Q: What does PBE+D3(BJ) give for ScSb3Se3Te3 (space group Cm, monoclinic) (remark: doubtful)?
A: The direction-averaged hole mass m_h (harmonic mean) is 0.202 m0.

Q: What does PBE give for Sr4SSe3 (space group R-3m, rhombohedral) (+1% uniaxial strain along [11-20])?
A: The direction-averaged hole mass m_h (harmonic mean) is 0.464 m0, the elastic strain energy is 0.544 meV atom⁻¹ and the uniaxial stress (+ tensile, − compressive) is 0.620 GPa.

Q: What does PBE give for InAl2P2As (space group P3m1, trigonal)?
A: The direction-averaged hole mass m_h (harmonic mean) is 0.219 m0, the VRH shear modulus G is 37.71 GPa, the Young's modulus (Voigt–Reuss–Hill average) is 95.62 GPa, the c11 is 124.8 GPa and the c12 is 42.57 GPa.

Q: What does PBEsol give for cadmium tungsten molybdenum oxide (Cd2WMoO8) (space group P2, monoclinic) (+2.4% uniaxial strain along [001], other dimensions held) (remark: doubtful)?
A: The direction-averaged hole mass m_h (harmonic mean) is 1.713 m0 and the elastic strain energy is 3.799 meV atom⁻¹.

Task: estimate the LDA result for Ga2Al2P3As (space group Pm) (+3.6% biaxial strain in the (100) plane).
Answer: direction-averaged hole mass m_h (harmonic mean) 0.203 m0

Task: estimate the PBE result for MgZn2O3 (space group P63mc).
Answer: direction-averaged hole mass m_h (harmonic mean) 0.670 m0

Q: What does PBE give for gold aluminum sulfide (AuAlS2) (space group P6_3/mmc, hexagonal)?
A: The direction-averaged hole mass m_h (harmonic mean) is 0.640 m0, the VRH shear modulus G is 31.30 GPa, the Young's modulus (Voigt–Reuss–Hill average) is 82.82 GPa, the c11 is 105.5 GPa and the c12 is 35.25 GPa.

Task: estimate the LDA result for W4S5Se3 (space group P3m1, trigonal) (-3% biaxial strain in the (0001) plane).
Answer: direction-averaged hole mass m_h (harmonic mean) 1.430 m0

Task: estimate the GLLB-SC result for Li9P2N (space group R-3m) (+3% biaxial strain in the (10-10) plane).
Answer: direction-averaged hole mass m_h (harmonic mean) 1.083 m0

Q: What does PBEsol give for In3Ga2P5 (space group R3m) (-1.5% biaxial strain in the (0001) plane)?
A: The direction-averaged hole mass m_h (harmonic mean) is 0.166 m0, the elastic strain energy is 5.183 meV atom⁻¹ and the average of the two in-plane principal stresses (tension taken as positive) is -2.368 GPa.

Task: estimate the rSCAN result for defect chalcopyrite cadmium gallium selenide.
Answer: direction-averaged hole mass m_h (harmonic mean) 0.362 m0

Q: What does PBE+D2 give for Mo2S3Se (space group P3m1, trigonal) (-3% uniaxial strain along [0001], other dimensions held)?
A: The direction-averaged hole mass m_h (harmonic mean) is 0.641 m0.